1. reaction MoCp(CO)2(NO)* → MoCp(CO)2* + NO* on Mo(110) precovered with 11.4 H per nm², slab area 1.75 × 10⁻¹⁴ cm² per cell: optB88-vdW//rev-vdW-DF2 (remark: the same calculation in rev-vdW-DF2 missed its lab check on clean surfaces' barriers; only an estimate, as no saddle converged) energy of the transition state relative to the gas-phase reactant -4.49 eV, energy of the transition state less that on the clean surface, both relative to the gas 0.94 eV
2. the reaction Al(N(CH3)2)2(Cp)* → Al(N(CH3)2)2* + (Cp)* on Al/Co-terminated CoAl(110): rev-vdW-DF2 (remark: this method missed its lab check) energy of the transition state relative to the gas-phase reactant -2.97 eV
3. Cl transfer to the surface, SiCl3OC(CH3)(CHC(CH3)(O))* → SiCl2OC(CH3)(CHC(CH3)(O))* + Cl*, on Ni/Si-terminated NiSi(111): r2SCAN+rVV10//rev-vdW-DF2 (remark: the same calculation in rev-vdW-DF2 missed its lab check; the saddle is mainly another motion than the bond's breaking) energy of the transition state relative to the gas-phase reactant -1.46 eV
4. the reaction HCl* → Cl* + H* on Si-terminated CoSi2(111) precovered with 8.1 Cl per nm², 1.12 nm² cell: RPBE//rev-vdW-DF2 (remark: the barrier may be too high, as the path starts above the reactants' lowest state; the surface itself rearranges) energy of the transition state relative to the gas-phase reactant 2.61 eV, energy of the transition state less that on the clean surface, both relative to the gas 2.25 eV
5. Ni(CO)4* → Ni(CO)3* + CO* on the Al/Ni-terminated NiAl(110) surface with 12.8 preadsorbed Al atoms/nm², slab area 0.94 × 10⁻¹⁴ cm² per cell: r2SCAN+rVV10//rev-vdW-DF2 (remark: the same calculation in rev-vdW-DF2 missed its lab check on clean surfaces' barriers; the saddle has no imaginary mode on a rigid slab; the surface itself rearranges) energy of the transition state relative to the gas-phase reactant -0.16 eV
6. reaction Ru(C6H6)(chd)* → Ru(cyclo[CH2CHCHCHCHCH])(C6H6)* + H* on Ru(0001) precovered with 10.1 H per nm², 1.59 nm² cell, chd: 1,3-cyclohexadiene: optB88-vdW//rev-vdW-DF2 (remark: the same calculation in rev-vdW-DF2 missed its lab check on clean surfaces' barriers; the search may have missed a lower arrangement of the layer; any barrier to entering the layer is left out) energy of the transition state relative to the gas-phase reactant -0.31 eV
7. dissociation of SiBr2I2* into SiBrI2* and Br* on the Si-terminated TiSi(210) surface (lattice parameters b < c < a): optB88-vdW//rev-vdW-DF2 (remark: the same calculation in rev-vdW-DF2 missed its lab check; an earlier saddle may be higher; it probably has a faster way to split; the saddle is mainly another motion than the bond's breaking) energy of the transition state relative to the gas-phase reactant -2.18 eV
8. SiHCl3* dissociation to SiCl3* + H* at the (111) surface of nickel: RPBE//rev-vdW-DF2 (remark: the path may rise further; it probably has a faster way to split; only an estimate, as no saddle converged; further bonds break past the saddle; the top lies below the separated reactants or products) energy of the transition state relative to the gas-phase reactant 0.18 eV
9. reaction Ir(EtCp)(cod)* → Ir(cyclo[CCH2CH2CHCHCH2CH2CH])(EtCp)* + H* on Ir(111) precovered with 5.0 O per nm², 1.61 nm² cell, cod: 1,5-cyclooctadiene: RPBE//rev-vdW-DF2 (remark: the barrier may be too high, as the path starts above the reactants' lowest state; any barrier to entering the layer is left out) energy of the transition state relative to the gas-phase reactant 1.68 eV
10. Al(acac)(CH3)2* → Al(CH3)2* + acac* on the Al/Ir-terminated IrAl(110) surface, acac: acetylacetonate: optB88-vdW//rev-vdW-DF2 (remark: the same calculation in rev-vdW-DF2 missed its lab check; the saddle has no imaginary mode on a rigid slab; the barrier may be far too high, as the path may not begin at the reactant's lowest pose; DFT didn't follow the whole path) energy of the transition state relative to the gas-phase reactant -0.42 eV
11. loss of chlorine to the surface, cyclo[C(CH2CH3)(SiCl3)CHCHCHCH]* → cyclo[C(CH2CH3)(SiCl2)CHCHCHCH]* + Cl*, on Ru/Si-terminated CsCl-type RuSi(110): RPBE//rev-vdW-DF2 energy of the transition state relative to the gas-phase reactant 1.96 eV
12. CH3C(CH2)CH3* dissociation to CH3C(CH)CH3* + H* at the (111) surface of copper: RPBE//rev-vdW-DF2 energy of the transition state relative to the gas-phase reactant 2.03 eV
13. splitting of chemisorbed HCl into chlorine and hydrogen adatoms on Rh(111) pre-covered by chlorine at 7.0 atoms/nm², slab area 1.01 × 10⁻¹⁴ cm² per cell: rev-vdW-DF2 (remark: this method missed its lab check on clean surfaces' barriers; any barrier to entering the layer is left out) energy of the transition state relative to the gas-phase reactant 0.17 eV
14. cyclo[CH2CH2CH2CH2CH2](ads) → cyclo[CH2CH2CH2CH2CH](ads) + H(ads) over Si-terminated Mo3Si (110): RPBE//rev-vdW-DF2 (remark: the barrier may be too low, as DFT didn't follow the whole path) energy of the transition state relative to the gas-phase reactant 1.54 eV
15. H dissociation step SiH3OC(CH3)(CHC(CH3)(O))(ad) → SiH2OC(CH3)(CHC(CH3)(O))(ad) + H(ad) on the Si-terminated IrSi(011) slab (bulk cell with b < a < c): optB88-vdW//rev-vdW-DF2 (remark: the same calculation in rev-vdW-DF2 missed its lab check; the saddle has no imaginary mode on a rigid slab; it probably has a faster way to split; the saddle is mainly another motion than the bond's breaking) energy of the transition state relative to the gas-phase reactant -1.76 eV
16. dissociation of SiI3N(C(CH3)(NCH3))(CH3)* into Me-amd* and SiI3* on Si-terminated NiSi2(111), Me-amd: N,N'-dimethylacetamidinate: optB88-vdW//rev-vdW-DF2 (remark: the same calculation in rev-vdW-DF2 missed its lab check; only an estimate, as no saddle converged; the top lies below the separated reactants or products) energy of the transition state relative to the gas-phase reactant -0.89 eV
17. reaction Ti(N(CH3)2)4* → Ti(N(CH3)2)3* + N(CH3)2* on Si-terminated C54-TiSi2(111) precovered with 8.8 Cl per nm², slab area 1.82 × 10⁻¹⁴ cm² per cell: rev-vdW-DF2 (remark: this method missed its lab check on clean surfaces' barriers; the surface itself rearranges; the layer rearranges into a higher form than its reference, and a lower one may exist; may include a further rebuilding of the surface; any barrier to entering the layer is left out; only an estimate, as no saddle converged) energy of the transition state relative to the gas-phase reactant 0.00 eV
18. the reaction C2H2* → 2 CH* on Si/Ti-terminated Ti5Si3(0001): optB88-vdW//rev-vdW-DF2 (remark: the same calculation in rev-vdW-DF2 missed its lab check; the saddle has no imaginary mode on a rigid slab; the program warned about an electronic state; the barrier may be too low, as DFT didn't follow the whole path) energy of the transition state relative to the gas-phase reactant -2.43 eV
19. the reaction Al(CH3)2I* → Al(CH3)I* + CH3* on Al-terminated γ-TiAl(110): RPBE//rev-vdW-DF2 (remark: a reactant or product has no intact minimum) energy of the transition state relative to the gas-phase reactant -0.52 eV
20. H2O* dissociation into OH* and H* on the Si-terminated (112) surface of tetragonal MoSi2 with 7.3 preadsorbed O atoms per nm², slab area 1.24 × 10⁻¹⁴ cm² per cell: optB88-vdW//rev-vdW-DF2 (remark: the same calculation in rev-vdW-DF2 missed its lab check on clean surfaces' barriers; the layer has a lower arrangement that the search missed; the barrier may be too high, as the path starts above the reactants' lowest state; the surface itself rearranges; counts from the reactant's rearranged layer; the top may be too high, as its layer is in a higher form than the reactant's; may include a further rebuilding of the surface; any barrier to entering the layer is left out) energy of the transition state relative to the gas-phase reactant 0.00 eV
21. formation of SiI3* and iPr-amd* from SiI3N(C(CH3)(NCH(CH3)2))(CH(CH3)2)* on the CoSi(100) surface terminated by Co and Si atoms, iPr-amd: N,N'-diisopropylacetamidinate: RPBE//rev-vdW-DF2 (remark: only an estimate, as no saddle converged) energy of the transition state relative to the gas-phase reactant 1.48 eV
22. the reaction Cu(acac)2* → Cu(CH3C(O)CHC(CH2)O)(acac)* + H* on Al-terminated θ-CuAl2(001), acac: acetylacetonate: RPBE//rev-vdW-DF2 (remark: it probably has a faster way to split) energy of the transition state relative to the gas-phase reactant -1.34 eV